Calculated properties

monoclinic CuNiO2 (C2/m, monoclinic), (11-2)-oriented surface, terminated by O over CuNi, from the bulk band edges / r2SCAN+U / CBM depth below vacuum 3.82 eV
monoclinic Ca3Al2TiO8 (P2_1, monoclinic), (10-1)-oriented surface, terminated by CaAl over O / r2SCAN / change in distance of the outermost Ca atoms from the slab midplane on relaxation 0.12 Å / change in distance of the outermost Al atoms from the slab midplane on relaxation -0.62 Å
Zn2GaO2N (Cmc21), N vacancy, in equilibrium with the phases into which the crystal would decompose / r2SCAN with HSE06 band edges (remark: further charges may be stable) / defect formation energy ΔHD,q (q = +3, EF = EV) -1.86 eV / defect formation energy ΔHD,q (q = +2, EF = EV) -1.07 eV / defect formation energy ΔHD,q (q = +1, EF = EV) -0.58 eV
W1−xVx (x = 0.25) (Im-3m, cubic), random solid solution / r2SCAN / heat of formation -0.07 eV atom⁻¹